Crystal & Method & Remark & Enthalpy of formation [eV per atom] \\
\hline
double half-Heusler Ti$_{2}$Ni$_{2}$InSb & r2SCAN+rVV10 & doubtful: it includes the strain energy of another functional's geometry & -0.6 \\